{"compound": "Zn2HgCd3Te5Se", "space_group": "Cm", "method": "PET-OMat-S (machine-learned potential)", "incompressibility [GPa]": 38}
{"compound": "PdNb6Mo", "space_group": "I4/mmm", "method": "HSE06", "incompressibility [GPa]": 203}